Computed values

crystal	system	theory	remark	valence band maximum below the vacuum level [eV]
AsSbSTe2	two-dimensional (2D) nanosheet	r²SCAN	doubtful	5.80